Task: estimate the DD-PBE0 on HSE06 geometries result for hafnium-site yttrium in ferroelectric orthorhombic HfO2 (charge 0, spin 1/2, about C1 symmetry, nucleus: Hf with 7 O at 2.09 to 2.21 Å, 2.13 Å from the atom with the most spin) (remark: a lower, rearranged state exists; the defect's images may have set the spin's place; the electron may be partly the host's own).
Answer: spin density integrated over the atom's Voronoi cell -0.008 electrons